Calculated properties

Task: estimate the HSE06 result for SrAgLiGe2 in I-4m2.
Answer: E_f -0.4 eV per atom